Q: What does r2SCAN give for Pd at the coincidence interface of Mo(110) with Ti-terminated TiN(111) (one solute atom per 0.98 nm², matched at 14:13 surface cells, rotated by 0.8°, TiN strained by 0.2% and -2.7%) (remark: not checked against measurements; an idealized interface, with no sites tried inside the TiN)?
A: The free-surface segregation energy of a solute from a substitutional site in bulk Mo to the Mo fracture surface (negative if bound) is -1.29 eV.

Task: estimate the r2SCAN+rVV10 result for P-doped Mo(110)/bilayer graphene coincidence interface (one solute atom per 1.12 nm², matched at 16:22 surface cells, rotated by 6.2°, graphene strained by -0.1% and -2.6%) (remark: not checked against measurements; an idealized interface, with no sites tried inside the graphene).
Answer: free-surface segregation energy from a substitutional site in bulk Mo (negative if bound) (solute on the graphene fracture surface) 3.36 eV

Task: estimate the r2SCAN result for Sb at the Σ5 (001) twist GB in bcc Mo (one solute atom per 0.99 nm²) (remark: not checked against measurements).
Answer: free surface segregation energy E_seg (bulk Mo substitutional reference, as-cleaved solute site, exothermic negative) -3.09 eV

Q: What does r2SCAN give for chromium segregated at the Mo(110)∥Si-terminated 3C-SiC(111) coincidence interface (one solute atom per 0.84 nm², matched at 6:5 surface cells, rotated by 19.5°, SiC strained by 2.3% and 0.2%) (remark: not checked against measurements; an idealized interface, with no sites tried inside the SiC)?
A: The free-surface segregation energy of a solute from a substitutional site in bulk Mo to the Mo fracture surface (negative if bound) is -0.49 eV.